First-principles data

compound  symmetry  case  theory  remark  result  experimental value
Ti3Sb  I4/mcm  (101) slab, 11.6 Å film  r2SCAN+SOC  doubtful: it includes the strain energy of another functional's geometry  surface energy 1.55 J/m2  -
CrAg8  I4/mmm  -  PET-OMat-S (machine-learned potential)  without LO-TO splitting  highest zone-center phonon 166 cm-1  -
La3PSe2  C2/m  neutral Se antisite on the P site (SeP), 36-atom cell  r²SCAN  -  mean outward shift of the defect site's first shell of neighbours 0.087 Å; largest shift of a host atom 0.091 Å  -
scandium sesquisulfide  P-3m1  2D sheet, 2 layers  rMS-RPBEl  -  theoretical smallest direct gap 2.675 eV  bulk Sc2S3 (Fddd): band gap = 2.8 eV
Hf2Ti4In3  C2/m  neutral O at an interstitial site (O_i), 27-atom cell  r²SCAN  -  density of states within about 0.4 eV of the Fermi level 0.799 states/eV per atom  -
ScAu2AgGa2  P-3m1  (11-20) surface, 4.4 Å film  r2SCAN+SOC  -  density of states within about 0.2 eV of the Fermi level 0.553 states/eV per atom  -
Sr2Ir3AgGe4  C222  neutral Ir-site vacancy (VIr) (4-fold site), 30-atom cell, from the pure elements  r²SCAN  -  formation energy 0.57 eV  -
B2 cobalt aluminide  Pm-3m  -  PBEsol+DMFT  -  largest lasting moment of a d shell in the paramagnet 0.135 μB; largest instantaneous moment of a d shell 1.313 μB  -
TiCu2Al  P63/mmc  (10-10) slab, 3.5 Å film  GGA-PBEsol  -  surface energy 2.40 J/m2  -
GaAlSbP  Pm  -  SevenNet-0 (machine-learned potential)  -  bulk modulus 60 GPa  -
HfTi2N  Cmmm  (100) slab, 4.6 Å film  GGA-PBEsol  -  work function 4.06 eV  -
RhPd5  Cmmm  (010) slab, 17.4 Å film  GGA-PBEsol  -  work function 5.17 eV  -